Computed values

LAK on r²SCAN geometries predicts that an O atom (bonded to 2 Ga and 1 Zn; 3.11 Å from the defect) at interstitial H (charge -1; as H on metal; nearest metals Ga at 1.6 Å, Ga at 2.3 Å, Ga at 2.6 Å, Ga at 3.0 Å and Ga at 3.2 Å) in amorphous gallium-zinc oxide (5:1 Ga:Zn) (remark: such values missed their lab check; a learned potential made the glass; usually not the lowest form at this charge) has an oxygen-17 quadrupolar coupling C_Q of 3.93 MHz.
RPBE on r²SCAN+rVV10 geometries predicts that a shorted capacitor of polar (Pca21) Hf0.5Zr0.5O2 (001) between Ta-ended TaN(111) electrodes (8 cation planes thick, ordered alloy, rock-salt TaN strained to fit the film, abrupt single-domain model, polarization counted from cubic fluorite, with 1/2 N added for each outermost cation at its top interface, at the bottom electrode) (remark: the same calculation in r2SCAN+rVV10 missed its lab check; an electrode reconstructed; includes any change in the interface's bonding) has a Φ_n(P away from electrode) − Φ_n(P toward electrode) of -0.70 eV.
ωB97M(2) with measured sublimation enthalpies predicts that the reaction WH2Cp2(g) + 10 H2O2(g) → W(s) + 10 CO2(g) + 16 H2(g) (remark: the same calculation in ωB97M-V missed its lab check) has a ΔH(298 K) of reaction of -29.12 eV.
r²SCAN on r²SCAN+rVV10 geometries predicts that a surface Mo atom (bonded to O and 10 Mo, and to N of the adsorbate; 0.9 Å below the adsorbate-free surface's top heavy atom) beside intact adsorbed Hf(NEtMe)4 on Mo(110)-(2×1)-O (θ = 1/2, 3-fold hollow sites) (at a coverage of 0.55/nm²) (remark: at best metastable, as a reacted form is lower) has a ground-state q_Bader(Mo) of 0.56 e and a Bader atomic charge q(Mo) in the core-hole final state, hole charge counted of 0.12 e.
r2SCAN meta-GGA predicts that Bi incorporated on the Te sublattice (BiTe) in paratellurite (O₂Te) (remark: this charge state isn't settled) has a Bader charge on Bi for defect charge state q = +3 of 2.11 e.
RPBE on rescaled rev-vdW-DF2 geometries predicts that an interstitial H atom in the subsurface layers of the Si/Ti-terminated TiSi(210) slab (axes b < c < a, 1.0 H atoms/nm², most stable site 2.15 to 4.3 Å deep) (remark: the same calculation in rev-vdW-DF2 missed its lab check on pure metals) has a dissociative absorption energy of gaseous H₂ per H atom (negative for exothermic uptake) of 0.28 eV and an energy referenced to hydrogen adsorbed on the surface of 0.36 eV.
r2SCAN meta-GGA gives an O atom (bonded to 2 In and 2 Zn at 1.98 to 2.15 Å) in amorphous indium-zinc oxide (2:1 In:Zn) (quenched structure 4, no defects) (remark: such values missed their lab check; a learned potential made the glass) an oxygen-17 quadrupolar coupling C_Q of -1.76 MHz and an asymmetry parameter η of the electric field gradient tensor of 0.09.
DFT (PBEsol) gives the band of the O-H stretch of OH bonded to Si (one mode per cell) on amorphous Si₂N₂O with surface NH₂ (1.7 nm⁻²), OH (3.4 nm⁻²) and NH (3.4 nm⁻²) (simulation cell of 1.2 nm²) (remark: not checked against measurements; one small patch, and a learned potential made the glass) an integrated IR absorption intensity per cell, polarised along the surface normal of 4.1 km/mol.